According to PBEsol, TiCo4Al3 in I4/mmm (at 3 GPa) has a net moment of 0.11 μB per atom. At the LDA level, Pt₆FeW in P4/mmm shows a net moment of 0.00 μB per atom. According to MVS, VW₂O₆ in P4₂/mnm has a net moment of 0.32 μB per atom. At the r2SCAN+rVV10 level, Pt₂S₂SeTe in Cm shows a volume of 20.4 Å³ per atom. According to HSE06, NpCu4Al8 in I4/mmm (+4.5% biaxial strain in the (001) plane) (remark: doubtful: the result may have an error that comes from the set-up or the analysis) has a largest spin moment on one atom of 3.781 μB. According to HSE06, SrBiFeNbO6 in R3 has a largest spin moment on one atom of 3.592 μB. At the QSGW level, Kr in P6₃/mmc shows a computed band gap of 12.49 eV. In experiments on Kr (solid), the band gap is 11.6 eV (between occupied and unoccupied single-particle bands). At the LDA level, InAgOS in P2₁/c shows an energy of formation of -0.90 eV per atom. At the r2SCAN level, Sr₂Ca₂SbBiO in I4mm shows a hole mass (harmonic mean over directions) of 0.272 m_e. According to r2SCAN, Ni₂Mn in P2₁/m (+3% [100] uniaxial strain) (remark: doubtful: the cells may be in different spin or electronic states, so their differences needn't come from the stated change) has a density of states within about 0.4 eV of the Fermi level of 1.014 states/eV per atom, a spin polarisation near the Fermi level of -13.36 % and a largest spin moment on one atom of 3.682 μB. At the PBEsol level, Sc4InGaC2 in R-3m shows a density of states within about 0.2 eV of the Fermi level of 0.536 states/eV per atom, a shear modulus (Hill average) of 30.49 GPa, a Young's modulus (Hill average) of 82.17 GPa, an elastic constant C11 of 181.1 GPa, an elastic constant C12 of 69.00 GPa and an elastic constant C13 of 35.50 GPa. At the rSCAN level, rhombohedral Se in R3̄ shows a mean electron mass of 0.59 electron masses. According to LDA, AlGaIn₂Sb₂As₂ in Cm (uniaxial strain ∥ [001]: +1.6%, transverse dimensions constant) has a computed band gap of 0.00 eV. According to N12, MoVF₆ in I4/mmm has a net moment of 0.62 μB per atom. According to PBEsol, CuBSSe in Cc (at a pressure of 16 GPa) has a volume of 13.5 Å³ per atom. At the HSE06 level, Cu₂YLaSi₂ in P3̄m1 shows a computed band gap of 0.00 eV.